Simulation summary

| Compound | Symmetry | System | Functional | Remark | Result |
|---|---|---|---|---|---|
| Nd2InNO3 | I4mm | - | PBEsol | - | volume 14.6 Å³ per atom |
| Sr2AlNbO6 | Fm-3m | - | HSE06 | - | calculated band gap 4.61 eV |
| TlFeSe2 | C2/m | -3% axial strain along [010] at fixed cross-section | v2-sregTM | not the ground state; doubtful | density of states within about 0.2 eV of the Fermi level 0.720 states/eV per atom |
| Hg2GeSiP4 | I-4 | - | optB88-vdW | - | volume 22.6 Å³ per atom |